Computed values

| Compound | Symmetry | System | Theory | Electronic density of states near the Fermi level (within about 0.2 eV) [states/eV per atom] |
|---|---|---|---|---|
| TaAl6 | - | (101) film, about 8 Å thick ({771} on the underlying cubic axes) | HSEsol | 0.439 |
| Sr2IrGe | Amm2 | (110) surface, 9.5 Å film | r2SCAN+SOC | 0.544 |